CdHg4Se2Te3 (I-4m2) was studied in r2SCAN+rVV10, where its calculated E_gap equals 0.00 eV.